Calculated properties

formula  symmetry  system  functional  remark  result
hexagonal wurtzite Al0.67Sc0.33N with a cation-site Ti fraction of 8.33% and an anion-site C fraction of 8.33%  -  unstressed single-domain crystal, disorder represented by a single Al28Sc16Ti4C4N44 quasirandom cell  r2SCAN meta-GGA  not checked against measurements  piezoelectric stress coefficient e33 2.79 C m⁻²; piezoelectric stress coefficient e31 -0.71 C m⁻²; piezoelectric stress coefficient e15 -0.17 C m⁻²; e31,f -2.68 C m⁻²
amorphous InGaZnO4 generated with a cooling rate of 3 K/ps  -  O atom (bonded to 2 In and 1 Zn; 3.41 Å from the defect) at an O vacancy (charge 0; the missing O was bonded to 2 Ga and 2 Zn; nearest metals Ga at 1.5 Å, Zn at 1.8 Å, Zn at 1.9 Å, Ga at 2.4 Å and Zn at 3.5 Å)  r2SCAN meta-GGA  such values missed their lab check; a learned potential made the glass  electric quadrupole coupling constant C_Q of the O-17 nucleus 4.85 MHz; asymmetry parameter η of the electric field gradient tensor 0.52
a-HfO2 between two Ti3AlC(001) contacts  -  O atom (bonded to 1 Al at 1.82 Å, 2 Ti at 1.99 to 2.23 Å and 1 Hf at 2.08 Å; 1.0 Å outside the electrode's outer plane) in a stack  LAK ΔSCF on r2SCAN geometries  atoms' shifts narrowly missed their lab check; one small model of the interface; the stack's own moments are left out; the oxide's binding energies are probably too high  O 1s CEBE (zero at E_F, scale calibrated to one measured line) 530.98 eV
gaseous SiFBr2I  -  name: dibromofluoroiodosilane  binary-encounter-Bethe (BEB) theory on Hartree-Fock orbitals with an ωB97M-V threshold  not checked against measurements  electron-impact ionization rate constant (Maxwellian EEDF, T_e = 2 eV) 4.1e-16 m³/s; electron-impact ionization rate constant (Maxwellian EEDF, T_e = 3 eV) 3.5e-15 m³/s; electron-impact ionization rate constant (Maxwellian EEDF, T_e = 5 eV) 2.3e-14 m³/s; electron-impact ionization rate constant (Maxwellian EEDF, T_e = 10 eV) 1.2e-13 m³/s
amorphous Si3N4 with 4.3 NH2 and 4.3 NH per nm²  -  reaction [C5HF6O2]* + HfCp(NMe2)3 → NMe2* + [C5HF6O2]Hf(C5H5)(NMe2)2 (HfCp(NMe2)3 = (cyclopentadienyl)tris(dimethylamido)hafnium) at a full inhibitor layer of hexafluoroacetylacetone (enol) (bound by Hhfac + NH2* → C5HO2F6* + NH3; 1.7 per nm²), 1.16 nm² cell, gas at 10 Pa  transition-state theory on r2SCAN+rVV10  not checked against measurements; a higher saddle may lie on the way; its edge-sharing tetrahedra may be unusually reactive; one patch of a glass that a learned potential made; the slab has a lower form; with estimated vibrations  log10 of the prefactor of the reaction from the adsorbed state in s⁻¹ at 250 °C 11.0; lg(k/s⁻¹) for the reaction starting from the adsorbed state, 250 °C -17.9
gaseous Mo(C2H4)(CO)⁻  -  doublet, anion of: carbonyl(ethylene)molybdenum  ωB97X-D3(BJ)  a ground state's spin is unsure  charge on the Mo atom from Hirshfeld population analysis (HPA) -0.01 e; stockholder (Hirshfeld) charge on the coordinated ethene -0.49 e; total Hirshfeld charge of the carbon monoxide ligand -0.51 e; spin population (Hirshfeld) of the molybdenum atom 0.95; Hirshfeld spin population on the ethylene ligand 0.05; spin population (Hirshfeld) of coordinated CO 0.00
amorphous mixed oxide of indium, gallium and zinc in the atomic proportions 5:1:6  -  O atom (bonded to 2 In and 2 Zn; 3.24 Å from the defect) at an O vacancy holding one H (charge +1; as H on metal; the missing O was bonded to 2 In and 2 Zn; nearest metals Zn at 1.9 Å, In at 2.0 Å, In at 2.2 Å, Zn at 2.4 Å and Zn at 3.0 Å)  r2SCAN meta-GGA  not checked against measurements; a learned potential made the glass; without the cell's charged background, about 0.2 eV higher per unit of positive charge; with the core hole its sign may differ  O 1s BE shift (initial state only) vs. mean O BE of the defect-free film -0.28 eV; initial-state ΔBE(O 1s) vs. the same atom without the defect -0.02 eV
Ru2Al3  I4/mmm, No. 139  single Ru self-diffusion hop by the vacancy mechanism, jump vector (0, -1, 0) in fractional coordinates, jump length 3.08 Å  r2SCAN + a wind-force scattering model  this method missed its lab check; its sign is often wrong in transition metals  K (= Z*_w·ρ, j ∥ jump direction, negative along the electron flow) -554 μΩ cm
dissociation of adsorbed CH4 into adsorbed CH3 and H on the Hf/N-terminated HfN(100) surface  -  -  harmonic transition-state theory on RPBE//rev-vdW-DF2  -  log10 of the reaction probability per incident gas molecule at 300 °C -14.7
[Ir(OH)4(H2O)2] species in an aqueous medium  -  octahedral, S = 1/2  B3LYP-D4/C-PCM with no outer waters  -  shortest iridium–hydroxide bond length 1.932 angstrom; longest Ir–OH bond length 1.996 angstrom; length of the Ir–O(aqua) bond 2.136 angstrom
methylated amorphous SiO2 (a model of SiOCH), with 2.8 Si-CH3 and 1.4 OH per nm²  -  bis(cyclopentadienyl)ruthenium adsorbed on a full inhibitor layer of acetic acid (bound by AcOH + OH* → C2H3O2* + H2O; 0.7 per nm²), 1.45 nm² cell  transition-state theory on HSE06-D3(BJ)//r2SCAN+rVV10  not checked against measurements; one patch of a glass that a learned potential made; the slab may have a lower form; with estimated vibrations  Arrhenius parameter E_a of molecular desorption at 250 °C 0.54 eV; decadic logarithm of the molecular desorption rate constant in s⁻¹ at 150 °C 9.8; decadic logarithm of the molecular desorption rate constant in s⁻¹ at 250 °C 11.1; decadic logarithm of the molecular desorption rate constant in s⁻¹ at 350 °C 11.9
amorphous In-Zn mixed oxide with a molar In-to-Zn ratio of 5:1  -  O atom (bonded to 3 In at 2.04 to 2.10 Å), sample 2, generated by quenching, no defect introduced  r2SCAN with semicore states  such values missed their lab check; a learned potential made the glass; the sign means little, as η is near 1  electric quadrupole coupling constant C_Q of the O-17 nucleus 4.72 MHz